Ca₃STe₂ [No. 164], neutral oxygen interstitial defect, supercell of 24 atoms by HSE -> calculated largest spacing between adjacent energy levels near the Fermi level 1.824 eV, calculated ε(lowest unoccupied) − ε(highest occupied) 1.824 eV
Al₃InSb₄ [No. 8], (010) surface plane, thickness t = 4.4 Å by r²SCAN -> valence band maximum below the vacuum level 5.3 eV
PdNb2S6 [C2/m], sheet, 1 layer by r²SCAN (remark: doubtful: it includes the strain energy of another functional's geometry) -> formation energy per atom -0.9 eV/atom
Bi₂La₄AsN₂ [No. 12], (010) surface plane, thickness t = 8.3 Å by GGA-PBEsol -> surface energy σ 0.8 J m-2
W₃TaS₂Se₆ [No. 6], neutral tungsten-on-selenium antisite defect (site 5 of 6), supercell of 24 atoms by rev-vdW-DF2 -> DOS within ~0.4 eV of EF 0.432 states/eV per atom
double perovskite MoCoSr₂O₆ [No. 87] by OFR2 (remark: not the ground state) -> DOS within ~0.4 eV of EF 0.267 states/eV per atom, spin polarisation in the vicinity of the Fermi level -73.93 %, maximum local spin moment 2.593 Bohr magnetons
Rh₂Sc₃, (0001) film, around 11 angstroms thick, outermost scandium swapped out for lutetium by GGA-PBEsol -> WF 2.6 eV
Sc3GaN4 [C2/m] by HSE -> separation of the closest pair of atoms 2.166 Å
Si₂GeSn [No. 156], bismuth replacing tin (next to 3 Ge and 1 Si), 1 of 12 replaced by MS1 (remark: doubtful: it includes the strain energy of another functional's geometry) -> substitution energy 1.1 eV
USiSe [No. 139], (100) surface plane, thickness t = 5.8 Å by DFT-LDA -> magnetic moment 0.6 μ_B/atom
AgZr₄ [No. 87] by GGA-PBEsol -> formation energy per atom 0.0 eV/atom
AlGa₃Co₄ [No. 123], (110) surface plane, thickness t = 6.0 Å by DFT-LDA -> DOS within ~0.2 eV of EF 0.948 states/eV per atom